Simulation summary

crystal, symmetry, system, theory, remark, result
SiGeC₂O₈, P1, -, rev-vdW-DF2, doubtful: it includes the strain energy of another functional's geometry, ΔH_f -1.57 eV/atom
HfTaTe₄, P2/m, "Sb dopant on a Te site (SbTe) (next to 2 Hf and 1 Ta), 1/16 substitution", r²SCAN+D3(BJ), -, ΔE_sub 1.10 eV
Co₂GeSi, P2₁, "(001) face, slab thickness = 4.6 Å", PBE, -, mean nearest-neighbour (NN) spacing 2.294 angstrom; extent of the slab's atomic coordinates along the surface normal 3.746 angstrom; separation of the closest pair of atoms 2.223 angstrom
GaAlSb₂, R3m, -, LDA, -, ΔH_f -0.12 eV/atom
SnPtSe4, -, sheet, LDA, -, a 3.732 angstrom; b 6.452 angstrom; mean nearest-neighbour (NN) spacing 2.526 angstrom; vertical distance between the top and bottom atoms 2.989 angstrom; average distance from Se to its 3 nearest neighbors 2.589 angstrom
ZnAl₄HfN₆, Cm, -, MACE-MPA-0 (machine-learned potential), -, bulk modulus B_0 169 GPa
Cr₃MoFeCoB₄, Pm, -, SevenNet-l3i5 (machine-learned potential), -, ΔH_f -0.42 eV/atom
CuPt-type Ga₂AsSb, -, "(112̄0) face, slab thickness = 6.3 Å", r2SCAN, doubtful: it includes the strain energy of another functional's geometry, surface formation energy 0.62 J m⁻²
Ba₄HfZrPb₂O₁₂, I4/mmm, -, MACE-MPA-0 (machine-learned potential), -, bulk modulus B_0 123 GPa
CaCd₃, Pm3̄m, "(111) face, slab thickness = 7.9 Å", revPBE, -, vacuum work function 2.83 eV
Bi₂Sb₂SeTe₅, -, "Ge dopant on a Sb site (GeSb) in a sheet, 1/4 substitution", PBEsol, -, "a 4.206 angstrom; b 7.296 angstrom; vertical distance between the top and bottom atoms 7.483 angstrom; ⟨d_NN⟩ (dopant site, 6-fold coordination) 2.915 angstrom; relative change in area per atom -1.513 %"
MoCo2B4, Immm, "(001) surface, 6.2 Å film", LDA, -, DOS within ~0.2 eV of E_F 0.635 states/eV per atom